formula	symmetry	method	mixing energy relative to HfGa3 and HfAl3 in the I4/mmm structure [meV per atom]
orthorhombic GaAl2Hf	F222, No. 22	MACE-MPA-0 (machine-learned potential)	5.241